Q: What does VASP (PBE-D3) give for ATO-type SiO2 at 250 K and 6 bar (10% Kr in Ar)?
A: The selectivity factor is 16.9.